When a silicon vacancy near the interface between SiO₂ and Si₀.₇₅Ge₀.₂₅(001) strained to the Si lattice (0.9 Å into the Si0.75Ge0.25 from interface 1, at a site bonded to 2 O + 2 Si, Fermi level at the VBM of Si0.75Ge0.25, against Si) is calculated with HISS (remark: one site in one model; the defect moves or rebonds away from this site; includes a wider rearrangement of the stack; not checked against measurements), the formation energy of the -1 charge state is 2.80 eV.
We ran HSE06-D3(BJ)//r2SCAN+rVV10 on the reaction SiH3CH3(g) → SiH2CH3* + H* (dissociative adsorption) at two neighbouring top atoms (bare Si and bare Si) on otherwise hydrogen-covered 4H-SiC(0001) (0.98 nm² cell) (remark: not checked against measurements; its electronic state is in doubt) and found that its overall reaction energy, from the separated reactants to the product is -3.33 eV.
When a C atom (bonded to 3 H and Pt; C-Pt 2.05 Å) of intact adsorbed Pt(MeCp)Me3 on p(2×2) asymmetric-dimer reconstruction of clean Si(100) (coverage 0.85 per nm²) is calculated with HSE06 ΔSCF on r2SCAN+rVV10 geometries (remark: not checked against measurements; partly dissociated, with a bond stretched by over 18%; at best metastable, as a reacted form is lower), the core-level C 1s binding-energy shift (relative to C bonded to 3 H and Pt in gaseous Pt(MeCp)Me3) is -0.59 eV.
When the C-C pair (C(N)–C(N)) in 2H-aluminum nitride (charge +3, spin 1/2, about Cs symmetry, nucleus: Al with 3 N at 1.85 to 1.86 Å and 2 C at 2.05 to 2.30 Å, 2.05 Å from the atom with the most spin) is calculated with PBEsol on HSE06 geometries, the ²⁷Al nuclear quadrupole coupling constant (NQCC) is 12.2 MHz and the integrated spin magnetization in the atom's Voronoi volume is 0.068 electrons.
We ran HSE06 hybrid DFT on Ag at the Hf position in HZO (Pc) (polar orthorhombic phase, Hf and Zr in alternate (001) planes, charge 0, spin 1/2, about C1 symmetry, nucleus: Hf with 7 O at 2.09 to 2.25 Å, 3.79 Å from the atom with the most spin) (remark: hardly checked against measurements for such a metal; the isotropic part lacks core polarization) and found that its smallest-magnitude principal value of the ¹⁷⁷Hf hyperfine tensor is -6.55 MHz, its intermediate-magnitude principal value of the ¹⁷⁷Hf hyperfine tensor is -8.93 MHz and its ¹⁷⁷Hf A-tensor eigenvalue of largest magnitude is -9.35 MHz.
When the band of the Ge-O stretch of OH bonded to Ge (3 modes per cell) at the reacting site after the step O-H* + SiMe3(NMe2) → O-SiMe3* + HNMe2 on Ge(100)-(2×1):H,OH (one of each per dimer, OH at the same end of every dimer in a row) (1.3 nm² cell) is calculated with DFT (PBEsol) (remark: the product may have lower forms), the bond length averaged over the stretching bonds is 1.816 Å.
When the aqueous cleavage of the Si-O bond of Si(OSiH3)(OH)2-OSiH3 (a cluster model of SiO2) by OH⁻ (1 further explicit water, etchant at 1 mol/L, associative path) is calculated with ωB97M-V/C-PCM//B3LYP-D4 (remark: this method missed its lab check; the change with temperature is unreliable; with so few waters the barrier may be far off), the per-bond log10 TST rate (rate in s⁻¹) for 1 M etchant at T = 80 °C is 5.8.
When W on Hf's site next to interstitial H in monoclinic HfO2 (P21/c) (net spin 1 μB at charge 0 and 2 μB at charge -1) is calculated with HISS (remark: the host also self-traps holes; such values missed their lab check), the PL FWHM (0 K, hole capture, initial charge -1) is 0.54 eV.
We ran r2SCAN on HSE06 geometries on Re at the Si position in alpha-quartz silicon dioxide (charge +1, spin 1, about C2 symmetry, nucleus: O with 2 Si at 1.60 to 1.62 Å, 4.14 Å from the atom with the most spin, mean of 2 alike) (remark: in a test radical the isotropic part was over 25% off the all-electron value) and found that its ¹⁷O hyperfine coupling (Axx + Ayy + Azz)/3 is -0.95 MHz and its ¹⁷O dipolar hyperfine coupling T (A∥ = a_iso + 2T) is -0.30 MHz.
When the gas-phase ligand exchange Ta(CH3O)5 + Al(CH3)3 → Ta(CH3O)4(CH3) + Al(CH3O)(CH3)2 is calculated with collision-limit rate theory on ωB97M-V//ωB97X-D3(BJ) (remark: not checked against measurements; no saddle was found, and the real rate may be far lower; the pair may be trapped as a complex), the log10 of an upper limit on the rate constant (cm³ molecule⁻¹ s⁻¹) at 100 °C in the high-pressure limit is -9.6, the log10 of an upper limit on the rate constant (cm³ molecule⁻¹ s⁻¹) at 200 °C in the high-pressure limit is -9.6, the log10 of an upper limit on the rate constant (cm³ molecule⁻¹ s⁻¹) at 300 °C in the high-pressure limit is -9.5 and the log10 of an upper limit on the rate constant (cm³ molecule⁻¹ s⁻¹) at 400 °C in the high-pressure limit is -9.5.
We ran r2SCAN+rVV10 + transition-state theory with a kT/h prefactor on a Si dangling bond (backed by two Si and one Ge, a centre of the Pb family) near the interface of SiO₂ on Si₀.₅Ge₀.₅(001) strained to the silicon lattice (0.9 Å into the Si0.5Ge0.5 from interface 1, total charge 0, reaction: Si• + NH3 → Si-NH2 + H) (remark: one path at one site in one model; the bonds that change differ from those named; the released atom ends up bonded, not free; may include a change elsewhere in the stack; the products have a lower arrangement; not checked against measurements) and found that its decadic logarithm of the ZPVE-corrected rate constant of the reverse reaction in s⁻¹ at 125 °C is 7.0 and its decadic logarithm of the ZPVE-corrected rate constant of the reverse reaction in s⁻¹ at 400 °C is 9.6.
We ran PBEsol on r2SCAN geometries on Ir migration by the vacancy mechanism in TiSi2 (Fddd) (starting from Ir on Si's site and a vacancy of Si, whose lowest pair has Ir moved to Ti's site, axes a < b < c) (remark: not checked against measurements; the host rearranges differently round the pair and the lone vacancy) and found that its solute–vacancy binding energy (positive = attractive) is 1.29 eV.
When an intermediate of the gas-phase addition Ta((CH3)3CN)(N(CH3)2)3 + BCl3 → Ta(BCl2NC(CH3)3)(N(CH3)2)3Cl (singlet, with both the old and the new bonds) is calculated with ωB97X-D3(BJ), the B-Cl internuclear distance for the bond broken in going from reactants to products is 1.99 Å, the MBO(B–Cl) for the bond broken during the reaction is 0.74, the distance between the Ta and Cl atoms that become bonded in the reaction is 2.59 Å, the Mayer bond order (MBO) of the Ta–Cl bond created during the reaction is 0.52, the distance between the B and N atoms that become bonded in the reaction is 1.50 Å and the Mayer bond order (MBO) of the B–N bond created during the reaction is 1.03.
When Si₂H₆ adsorbed on the Si-terminated NbSi₂(10-12) surface pre-covered by 16.9 Nb nm⁻² (1.53 nm² cell) is calculated with r2SCAN+rVV10//rev-vdW-DF2 (remark: the same calculation in rev-vdW-DF2 missed its lab check on clean surfaces; the surface itself rearranges; the layer rearranges into a lower form than its reference; an adsorbed state may be short-lived; it may split as it lands; the layer has a lower arrangement that the search missed; the layer is metastable), the E_ads (negative if bound) is -3.14 eV.
We ran RPBE//r2SCAN+rVV10 on the etch step SF6(g) → F (on 2 Ta) + 4 F (each on 3 Ta) + SF (on 4 Ta) (SF6 breaking its S-F bond) on bare Ta(110) (1.23 nm² cell) (remark: not checked against measurements) and found that its Ea from the adsorbed state is 0.27 eV, its ETS − E_separated reactants is 0.38 eV, its reverse barrier is 14.13 eV and its overall activation barrier (maximum energy increase from any state to a subsequent one) is 0.38 eV.
When interstitial H near the interface of orthorhombic HfO2(100) on amorphous SiO2 (1.5 Å into the amorphous SiO2 from interface 2, bonded to 1 O at charge +1, bonded to 1 Hf + 1 Si at charge -1) is calculated with TASK (remark: one site in one model; one charge is only metastable; the H stays a proton, with its electrons on the stack's own atoms; the same calculation in HSE06 missed its lab check), the E(+1/0) − Ev, orthorhombic HfO₂ is 6.10 eV.
We ran rev-vdW-DF2 on Co(CO)₃(NO)(ads) on CoSi₂(111) (Si-term., 3.6 CO/nm² preadsorbed) (1.12 nm² cell) (remark: this method missed its lab check on clean surfaces; it binds differently on the clean surface) and found that its E_ads − E_ads(clean surface), positive if weaker is -0.17 eV.
When the SiH₄* → SiH₃* + H* step on rhodium(111) carrying 2.5 preadsorbed N,N'-dimethylacetamidinate (Me-amd) ligands per nm² (1.57 nm² cell, Me-amd: N,N'-dimethylacetamidinate) is calculated with harmonic transition-state theory on r2SCAN+rVV10//rev-vdW-DF2 (remark: the same calculation in rev-vdW-DF2 missed its lab check on clean surfaces' barriers; it may split as it lands; the path may rise further; only an estimate, as no saddle converged; the slab's lower magnetic state isn't used), the log10 kf(200 °C) in s⁻¹ is 10.9, the log10 kf(300 °C) in s⁻¹ is 11.0 and the log10 kf(400 °C) in s⁻¹ is 11.1.
We ran r2SCAN with a full core hole on a random O atom in amorphous Ga-Zn oxide (Ga:Zn = 1:5) (defect-free) (remark: such values missed their lab check; a learned potential made the glass) and found that its mean O K-edge leading-edge position at 0.25 Mb for the 22 sites with 1 Ga and 3 Zn in the first coordination shell (1 eV broadening, calibrated to the experimental ZnO peak position) is 532.43 eV, its ⟨E_onset⟩ of the O K edge (mean of 24 sites coordinated to 4 Zn, σ_abs = 0.25 Mb, broadening 1 eV, aligned to exp. ZnO peak) is 532.10 eV, its mean O K-edge centroid energy for 56 sites (528–548 eV window, 1 eV broadening, calibrated against the experimental ZnO peak) is 538.62 eV, its lowest O K-edge XAS centroid among 56 sites (528–548 eV window, 1 eV broadening, aligned to the experimental peak of ZnO) is 538.20 eV, its max E_centroid across 56 sites for O K-edge XAS (528–548 eV, 1 eV broadening, calibrated on the measured ZnO peak) is 539.12 eV and its 1σ spread of the O K-edge absorption centroid over 56 sites is 0.22 eV.
When the reaction Ru(Me-amd)2(CO)2* → Ru(CH3NC(CH3)NCH2)(Me-amd)(CO)2* + H* on Ru(10-15) precovered with 5.9 O per nm² (1.69 nm² cell, Me-amd: N,N'-dimethylacetamidinate) is calculated with rev-vdW-DF2 (remark: the layer rearranges into a higher form than its reference, and a lower one may exist; the search may have missed a lower arrangement of the layer), the C–H distance in the transition state, breaking bond is 1.51 Å, the magnitude of the imaginary vibrational wavenumber at the saddle point, slab kept rigid is 890 cm-1, the q_ads(TS), net Bader charge is -0.56 e and the ZPE difference between transition state and initial state is -0.19 eV.
We ran LDA + Kubo-Greenwood on PBEsol geometries on randomly placed Sn atoms on Al sites in ruthenium aluminide (Pm-3m) (6.1 per 100 lattice sites, or 12% of the Al sites, atoms at rest, averaged over directions) (remark: the extrapolation to zero broadening is over 20% unsure) and found that its electrical resistivity in the T → 0 limit is 1.9 μΩ-cm and its residual electrical resistivity normalized by defect concentration is 0.31 μΩ cm per % of sites.
When the reaction PdI* + Cl* → Pd vacancy + PdClI(g) at a top Pd atom (originally bonded to 4 Cl) on alpha-PdCl₂(110) (1.55 nm² cell) is calculated with RPBE//r2SCAN+rVV10 (remark: not checked against measurements; another spin state is close in energy), the desorption energy (E_des) of the etch product is 2.32 eV.
When an added N atom (bonded to 3 Ge at 1.91 to 1.92 Å; 1.2 Å into the Ge from the interface) at a Ge dangling bond (backed by three Ge) with N in place of the Ge (charge -1; spin moment 1 μB; 1.2 Å into the Ge from the interface) in a stack of Al2O3 on Ge(001) is calculated with HSE06 hybrid DFT (remark: one small model of the interface), the N IAO charge (ground state) is -0.84 e.
When the aqueous cleavage of the Si-C bond of Si(OH)F2-CH2SiH3 (a cluster model of SiC or SiCO) by two HF (3 further explicit waters, etchant at 1 mol/L, its parts already together, associative path) is calculated with ωB97M-V/C-PCM//B3LYP-D4 (remark: this method missed its lab check; the change with temperature is unreliable; B3LYP-D4 and ωB97M-V disagree, so the saddle may be misplaced), the log10 of the Eyring rate constant per bond (s⁻¹) at 80 °C and 1 M preassociated etchant is -9.8.